First-principles data

With DD-PBE0, we obtain for interstitial O in loosely packed, low-density amorphous InGaZnO4 (5.24 g/cm³) (where the defect of charge 0 is a peroxide species, first O coordinated to Ga at 1.93 Å and In at 2.28 Å, second to Zn at 1.96 Å and In at 2.22 Å) (remark: a learned potential made the glass; not checked against measurements, and a related check on crystals missed; a single hole may be bound too weakly; one site in one model; a lower form of another sort isn't counted) a charge-state transition level (1-/0) under the CBM of 1.08 eV, a charge-state transition level (2-/1-) under the CBM of 1.69 eV, a charge-state transition level (1-/0) referenced to the VBM of 2.59 eV and a charge-state transition level (2-/1-) referenced to the VBM of 1.97 eV.